First-principles data

crystal & theory & remark & thermodynamic threshold energy at 0 K [eV] \\
\hline
gas-phase ion-pair formation e⁻ + SnMeF3 → SnF3⁻ + CH3⁺ + e⁻ & B2GP-PLYP-D3(BJ)//ωB97X-D3(BJ) & not checked against measurements & 8.61 \\
the gas-phase dissociative ionization e⁻ + AlMe3(NHMe2) → AlMe3⁺ + HNMe2 + 2 e⁻ & CCSD(T)//ωB97X-D3(BJ) & not checked against measurements & 10.21 \\